compound	space group	system	theory	remark	enthalpy of formation [eV per atom]
1T-PtSe₂	#164	2D sheet, 1-layer slab	PBE	doubtful: it includes the strain energy of another functional's geometry	-0.4